Computed values

With optB88-vdW//r²SCAN+rVV10, we obtain for the reaction SiC4H10* + SiC4H9* + H* → Si2C4H11* + C4H9* at a full inhibitor layer of butylsilane (bound by SiH3(nBu) → SiC4H10* + H2; 6.3 per nm²) on bare Ru(0001) surface (1.57 nm² supercell) (remark: r2SCAN+rVV10 missed its lab check on layers' densities and losses; the products may lie far above their lowest places) a reaction energy (to the adsorbed products) of 1.96 eV.